## AmAu4 (space group I4/mmm, tetragonal)
r2SCAN meta-GGA results
ρλ product along the least favorable axis: 20.1 ×10⁻¹⁶ Ω m²

## NiAl2O4 (space group Imma)
HSE06 hybrid DFT results
calculated minimum direct band gap: 4.03 eV